Ni5 Ta1 (Cmmm), (001) surface plane, no spin | r2SCAN+rVV10 | surface energy 3.0 J/m²
Dy2 Ni1 Sb4 (P4̄m2), (101) surface plane, no spin | r2SCAN+rVV10 | surface energy 1.1 J/m²
Dy2 Ir2 Sn1 (P4/mbm), (310) surface plane | r²SCAN | surface energy 1.2 J/m²
N1 Rh2 Zr4 (Fd3̄m), (211) surface plane | PBEsol | surface energy 2.2 J/m²